Calculated properties

At the HSE06+D3 level, BaBi$_2$O$_4$ (R$\bar{3}$m, rhombohedral) shows an enthalpy of formation of -1.63 eV per atom.